| Formula | Symmetry | System | Method | Remark | Result | expt. |
|---|---|---|---|---|---|---|
| B1 HfN | - | - | HSE06 | doubtful: it includes the strain energy of another functional's geometry | ΔHf -1.76 eV per atom | formation enthalpy -369.4 kJ/mol, or -1.914 eV/atom (NaCl type) |
| La1 O8 Ta2 Y1 | P2/c, monoclinic | superlattice period 2 + 2 | PBEsol | - | hole conductivity effective mass (directional harmonic mean) 2.140 m₀ | - |
| B4 V1 W1 | Pmma, orthorhombic | superlattice period 2 + 2 | PBEsol | - | K0 320 GPa | - |
| Mn2AlIn | P4/mmm | - | HSE06 | - | D(E) averaged from about 0.4 eV below to about 0.4 eV above EF 0.361 states/eV per atom; spin polarisation near the Fermi level -47.12 %; maximum spin magnetic moment on a single atom 3.781 Bohr magnetons | - |